{"formula": "O2Zn2F6", "sg": "P2/c", "xc": "r2SCAN+rVV10", "average Bader volume of Zn [Å^3]": 8.0, "average Bader volume of O [Å^3]": 13.3, "average Bader volume of F [Å^3]": 15.0}
{"formula": "C16H10O10Zn2", "sg": "P-1", "xc": "r2SCAN+rVV10", "average Bader volume of Zn [Å^3]": 10.8, "average Bader volume of H [Å^3]": 4.0, "average Bader volume of C [Å^3]": 8.8, "average Bader volume of O [Å^3]": 15.9}
{"formula": "K2NpSnO6", "sg": "Fm-3m", "xc": "r2SCAN+U", "average Bader volume of K [Å^3]": 16.8, "average Bader volume of Np [Å^3]": 13.7, "average Bader volume of Sn [Å^3]": 9.9, "average Bader volume of O [Å^3]": 14.0}
{"formula": "Pt12PdRh3", "sg": "P4/mmm", "xc": "r²SCAN", "average Bader volume of Rh [Å^3]": 13.4, "average Bader volume of Pd [Å^3]": 13.6, "average Bader volume of Pt [Å^3]": 15.6}